Within HSEsol, GaAgZn2Ba (I4mm) is found to have a density of states within about 0.4 eV of the Fermi level of 0.435 states/eV per atom, an elastic constant C11 of 105.6 GPa, an elastic constant C12 of 10.49 GPa, an elastic constant C13 of 42.79 GPa, an elastic constant C33 of 76.57 GPa and an elastic constant C44 of 21.07 GPa.
Within PBEsol+SOC, FeSc5Se6 (P-31m) (at the lattice parameters of Sc5FeTe6) is found to have a density of states within about 0.4 eV of the Fermi level of 0.923 states/eV per atom, a largest spin moment on one atom of 2.957 μB and a largest orbital moment on one atom, in size of 0.175 μB.